- elementary step CH₃CHCH₂* + * → CH₃CHCH* + H* on Rh(111): harmonic transition-state theory on r²SCAN+rVV10//rev-vdW-DF2 (remark: the same calculation in rev-vdW-DF2 missed its lab check on barriers; the slab's lower magnetic state isn't used) log₁₀ of the forward rate constant k_f (s⁻¹) at 200 °C 10.0, log₁₀ of the forward rate constant k_f (s⁻¹) at 300 °C 10.5, log₁₀ of the forward rate constant k_f (s⁻¹) at 400 °C 10.9, log10 of the reverse rate coefficient in s⁻¹ per surface site at 300 °C, for unit coverages of the reacting species 7.6, log10 of the reactive sticking coefficient at 300 °C 0.0
- reaction Mo(N(CH3)2)4* → Mo(CH3NCH2)(N(CH3)2)3* + H* on Mo(111): harmonic transition-state theory on rev-vdW-DF2 (remark: this method missed its lab check on barriers) log₁₀ of the forward rate constant k_f (s⁻¹) at 200 °C 11.3, log₁₀ of the forward rate constant k_f (s⁻¹) at 300 °C 11.5, log₁₀ of the forward rate constant k_f (s⁻¹) at 400 °C 11.7, log10 of the reverse rate coefficient in s⁻¹ per surface site at 300 °C, for unit coverages of the reacting species 1.7, log10 of the reactive sticking coefficient at 300 °C 0.0
- chlorine-assisted activation HI* + Cl* → HCl* + I* on Ru(0001) precovered with 7.9 Cl per nm², slab cell with a surface area of 1.02 nm²: harmonic transition-state theory on RPBE//rev-vdW-DF2 (remark: an adsorbed state may be short-lived; the barrier may be too high, as the path starts above the reactants' lowest state) log10(k_f/s⁻¹) at 200 °C, per site at unit coverages -6.7, log10(k_f/s⁻¹) at 300 °C, per site at unit coverages -3.6, log10(k_f/s⁻¹) at 400 °C, per site at unit coverages -1.4
- BCl(a) → B(a) + Cl(a) dissociation step on the Ir(111) facet: harmonic transition-state theory on RPBE//rev-vdW-DF2 log₁₀ of the forward rate constant k_f (s⁻¹) at 200 °C -3.6, log₁₀ of the forward rate constant k_f (s⁻¹) at 300 °C -0.8, log₁₀ of the forward rate constant k_f (s⁻¹) at 400 °C 1.1, log10 of the reverse rate coefficient in s⁻¹ per surface site at 300 °C, for unit coverages of the reacting species 8.3